| compound | symmetry | system | functional | remark | result |
|---|---|---|---|---|---|
| alpha-quartz-type GaAsO4 | P3121 | -2.4% uniaxial strain along [11-20], other dimensions held | GGA-PBEsol | - | strain energy 1.698 meV atom⁻¹; tension-positive uniaxial stress -1.209 GPa |
| PtNiGeSi | Pmn21 | +3% uniaxial strain along [010], other dimensions held | DFT-LDA | doubtful | strain energy 9.634 meV atom⁻¹ |
| magnesite (MgCO3) | - | +3% equibiaxial strain in (0001), other strain components zero | optB88-vdW | - | strain energy 16.41 meV atom⁻¹; average in-plane stress (σxx + σyy)/2 (tensile > 0) 8.559 GPa |
| monoclinic Fe8Co5Ni3 | P2/m, No. 10 | +0.8% isotropic strain within the (001) plane | EAM (force field) | doubtful: it relaxed to a cell whose proportions differ from the given one's by over 8% | strain energy 0.764 meV atom⁻¹; average in-plane stress (σxx + σyy)/2 (tensile > 0) 1.361 GPa |
| cubic perovskite BaZrO3 | - | +2.4% uniaxial deformation along [111] | vdW-DF2 | - | strain energy 5.878 meV atom⁻¹; tension-positive uniaxial stress 4.867 GPa |
| orthorhombic Co2NiCu2 | Imm2, No. 44 | -0.5% isotropic strain within the (010) plane | EAM (force field) | - | strain energy 0.310 meV atom⁻¹; average in-plane stress (σxx + σyy)/2 (tensile > 0) -0.897 GPa |
| monoclinic CeHf3Si4 | Pm, No. 6 | +0.5% uniaxial deformation along [100] | r²SCAN | - | strain energy 0.294 meV atom⁻¹; tension-positive uniaxial stress 1.080 GPa |
| kesterite Cu2ZnSnSe4 | I-4, No. 82 | +1% isotropic strain within the (001) plane | PET-OMat-S+D3(BJ) (machine-learned potential) | - | strain energy 0.860 meV atom⁻¹; average in-plane stress (σxx + σyy)/2 (tensile > 0) 0.599 GPa |
| orthorhombic Sn2Si3 | Imm2, No. 44 | +0.75% [100]/[001] shear strain | GFN1-xTB (tight binding) | - | strain energy 0.160 meV atom⁻¹; shear stress τ 0.255 GPa |
| FeCo3 | Pmm2 | -1% biaxial strain in the (001) plane | CHGNet 0.3.0 (machine-learned potential) | - | strain energy 1.012 meV atom⁻¹; average in-plane stress (σxx + σyy)/2 (tensile > 0) -1.294 GPa |
| Cd5ZnTe6 | P3m1 | +0.75% biaxial strain in the (11-20) plane | PET-OMAD-S (machine-learned potential) | - | strain energy 0.792 meV atom⁻¹; average in-plane stress (σxx + σyy)/2 (tensile > 0) 0.504 GPa |
| corundum-type In2O3 | - | +3% [1-100]/[0001] shear strain | PET-MAD-S 1.6 (machine-learned potential) | - | strain energy 2.377 meV atom⁻¹; shear stress τ 1.988 GPa |
| monoclinic Ga2Al2N3As | Cm, No. 8 | -1.5% uniaxial deformation along [001] | PET-OMAD-S (machine-learned potential) | - | strain energy 1.875 meV atom⁻¹; tension-positive uniaxial stress -2.864 GPa |
| tetragonal Li6O2ClBr | P4/mmm, No. 123 | +3.6% uniaxial deformation along [001] | MACE-MPA-0 (machine-learned potential) | - | strain energy 3.466 meV atom⁻¹; tension-positive uniaxial stress 2.376 GPa |
| 15R-SiC | R3m | +2.25% shear strain between [0001] and [11-20] | Tersoff (force field) | - | strain energy 2.611 meV atom⁻¹; shear stress τ 3.588 GPa |
| rhombohedral BiSb7Te12 | R3m, No. 160 | -1% isotropic strain within the (0001) plane | PBE+D3 | - | strain energy 1.475 meV atom⁻¹; average in-plane stress (σxx + σyy)/2 (tensile > 0) -0.710 GPa |
| orthorhombic GaAlPAs | Pmm2, No. 25 | +1% isotropic strain within the (001) plane | MACE-MPA-0 (machine-learned potential) | - | strain energy 1.479 meV atom⁻¹; average in-plane stress (σxx + σyy)/2 (tensile > 0) 1.064 GPa |
| rhombohedral Zr4C3N | R-3m, No. 166 | -2.25% equibiaxial strain in (0001), other strain components zero | PET-OMAD-S (machine-learned potential) | - | strain energy 21.86 meV atom⁻¹; average in-plane stress (σxx + σyy)/2 (tensile > 0) -13.04 GPa |
| trigonal Ba2TiVS6 | P-3m1, No. 164 | +2.25% equibiaxial strain in (0001), other strain components zero | PET-OMat-S (machine-learned potential) | - | strain energy 7.426 meV atom⁻¹; average in-plane stress (σxx + σyy)/2 (tensile > 0) 2.199 GPa |
| tetragonal Ba2ZrSnO6 | P4/mmm, No. 123 | -2% uniaxial deformation along [110] | rigid-ion Morse (force field) | - | strain energy 5.219 meV atom⁻¹; tension-positive uniaxial stress -5.981 GPa |
| cubic double perovskite Ba2CaOsO6 | - | -1% isotropic strain within the (111) plane | PET-OMat-S (machine-learned potential) | not the ground state | strain energy 1.852 meV atom⁻¹; average in-plane stress (σxx + σyy)/2 (tensile > 0) -1.960 GPa |
| cubic RuCuAl | F-43m, No. 216 | -3% isotropic strain within the (111) plane | RPBE | - | strain energy 8.623 meV atom⁻¹ |
| Ga2TeSe | - | sheet, biaxially strained in plane by +2% | MACE-MPA-0 (machine-learned potential) | - | strain energy 5.391 meV atom⁻¹; mean in-plane 2D stress (positive = tensile) 1.211 N/m |
| orthorhombic Mn2FeNi9 | Cmmm, No. 65 | +2% isotropic strain within the (001) plane | MACE-MPA-0 (machine-learned potential) | - | strain energy 7.459 meV atom⁻¹; average in-plane stress (σxx + σyy)/2 (tensile > 0) 4.983 GPa |